{"compound": "C4H6As10", "space_group": "P21/c", "method": "r2SCAN+D3(BJ)", "calculated bandgap [eV]": 0.42}
{"compound": "Fe₄Mn₃", "space_group": "I4/mmm, no. 139", "method": "GGA-PBEsol", "formation energy [eV atom⁻¹]": 0.06}
{"compound": "cubic perovskite barium plumbate", "method": "LAK", "formation energy [eV atom⁻¹]": -1.97}
{"compound": "Ti3Ru2Fe", "space_group": "P4/mmm", "system": "at 3 GPa", "method": "r2SCAN meta-GGA", "a [angstrom]": 3.020, "c [angstrom]": 9.040, "theoretical density [g cm⁻³]": 8.089, "mean nearest-neighbor separation [angstrom]": 2.605, "minimum first-shell distance around Ru [angstrom]": 2.628, "longest Ru–neighbour distance in the first coordination sphere [angstrom]": 2.633}
{"compound": "Ag₂Pd₅Mg", "space_group": "I4/mmm, no. 139", "method": "PET-MAD-S 1.6 (machine-learned potential)", "mean atomic volume [Å³ per atom]": 15.6}
{"compound": "GaBaSiF", "space_group": "P4/nmm, no. 129", "system": "in the BaAlSiF lattice", "method": "r2SCAN meta-GGA", "mean nearest-neighbor separation [angstrom]": 2.601, "⟨d_NN⟩ (Ga site, 4-fold coordination) [angstrom]": 2.574}
{"compound": "CV₂", "space_group": "Pbcn, no. 60", "method": "r2SCAN meta-GGA", "longest V–neighbour distance in the first coordination sphere [angstrom]": 2.037}
{"compound": "VNiCo₄S₈", "space_group": "R3m, no. 160", "system": "ε_biax = +3% in the (0001) plane", "method": "HSE06 hybrid DFT", "remark": "doubtful", "magnetic moment per atom [μ_B/atom]": 0.21}